- YHBrI (P6₃mc, hexagonal), ε_[0001] = +1%, uniaxial: r2SCAN+D3(BJ) (remark: without LO-TO splitting) top optical phonon 1013 cm⁻¹
- ordered Ba₀.₅Ca₀.₅As (P6̄m2, hexagonal): DFT (PBEsol) volume 30.4 Å³ per atom
- In₂Te (R3̄m, rhombohedral), external pressure of 6 GPa: MACE-MPA-0 (machine-learned potential) lowest optical phonon at the zone centre (negative if imaginary) 58.67 cm⁻¹
- NaGaAs (C2/m, monoclinic): PET-MAD-S 1.6 (machine-learned potential) lowest optical phonon at the zone centre (negative if imaginary) 83.74 cm⁻¹
- TiNb₂ (Cmmm, orthorhombic): r2SCAN+SOC density of states within about 0.2 eV of the Fermi level 1.505 states/eV per atom
- B4CO4 (I-4), at 5 GPa: r2SCAN meta-GGA calculated band gap 6.11 eV
- trigonal barium disilicide, external pressure of 0.5 GPa: r2SCAN meta-GGA density of states within about 0.2 eV of the Fermi level 0.284 states/eV per atom, mean Fermi velocity 5.705 10⁵ m/s, shear modulus (Hill average) 42.04 GPa, Young's modulus (Hill average) 101.4 GPa, elastic constant C11 124.2 GPa, elastic constant C12 33.92 GPa
- Hg₈S₆TeSe (Pm, monoclinic): DFT-LDA (remark: doubtful: it includes the strain energy of another functional's geometry) energy of mixing from Hg4S3Se and Hg4S3Te in the Pmn21 structure 1.597 meV/atom
- AlSn₂GeC₃N (Pm, monoclinic): PET-OMat-S (machine-learned potential) volume 13.9 Å³ per atom
- RbRhS₂ (P3̄m1, trigonal): DFT (PBEsol) hole mass (harmonic mean over directions) 1.212 m_e, shear modulus (Hill average) 37.16 GPa, Young's modulus (Hill average) 95.06 GPa, elastic constant C11 135.6 GPa, elastic constant C12 51.05 GPa
- FrAlO₂ (Fd3̄m, cubic): r2SCAN0 calculated smallest direct gap 7.073 eV
- pyrite-type GeN2 (Pa-3), +1% biaxial strain in the (001) plane: DFT (PBEsol) calculated smallest direct gap 2.647 eV
- Ca₅B₃O₉F (Cm, monoclinic), external pressure of 8 GPa: DD-RSH-CAM calculated smallest direct gap 8.851 eV
- BaHfP2O8 (C2/m), -0.75% uniaxial strain along [001]: DD-PBE0+SOC calculated smallest direct gap 8.767 eV
- Mg₂IrCu₃ (R3̄m, rhombohedral): r2SCAN+rVV10 density of states within about 0.4 eV of the Fermi level 0.418 states/eV per atom
- RbK2H2F (I4/mmm): DFT (PBEsol) volume 21.9 Å³ per atom